Calculated properties

1. Mo deposition reaction MoO2I2(g) + 3/2 HCHO(g) → Mo(s) + 3/2 CO2(g) + 1/2 H2O(g) + 2 HI(g): ωB97M(2) with measured sublimation enthalpies (remark: the same calculation in ωB97M-V missed its lab check) reaction enthalpy at 298 K -0.68 eV
2. reaction Ru(CH3)Cp(CO)2(g) + 3 HCHO(g) → Ru(s) + 3 C2H2(g) + 5 CO(g) + 4 H2(g): CCSD(T) with measured sublimation enthalpies reaction enthalpy at 298 K 6.89 eV
3. reaction Rh(acac)(CO)2(g) + 3 (CH3)2NNH2(g) → Rh(s) + 3 CH3NCH2(g) + 3 HCN(g) + 4 CO(g) + 13/2 H2(g), acac: acetylacetonate: ωB97M-V with measured sublimation enthalpies (remark: this method missed its lab check) reaction enthalpy at 298 K 6.48 eV
4. reaction Ir(C2H4)2Cp(g) + 37/4 O2(g) → Ir(s) + C2H4(g) + 7 CO2(g) + 9/2 H2O(g): ωB97M-V with measured sublimation enthalpies (remark: this method missed its lab check) reaction enthalpy at 298 K -40.75 eV
5. reaction MoCl4(g) + 3 SiH4(g) → MoSi2(s) + SiCl4(g) + 6 H2(g): ωB97M(2) with measured sublimation enthalpies and rev-vdW-DF2's formation energy of the solid (remark: the same calculation in ωB97M-V missed its lab check) reaction enthalpy at 298 K -5.28 eV
6. reaction Pt(acac)2(g) + 3 SiH2Cl2(g) → PtSi(s) + 2 CH3C(O)CHCCH2(g) + 2 SiCl2(g) + H2(g) + 2 HCl(g) + 2 H2O(g), acac: acetylacetonate: CCSD(T) with measured sublimation enthalpies and rev-vdW-DF2's formation energy of the solid reaction enthalpy at 298 K 4.74 eV
7. reaction 3 IrF6(g) + 35/4 SiH4(g) → Ir3Si5(s) + 15/4 SiF4(g) + 16 H2(g) + 3 HF(g): CCSD(T) with measured sublimation enthalpies and rev-vdW-DF2's formation energy of the solid reaction enthalpy at 298 K -50.54 eV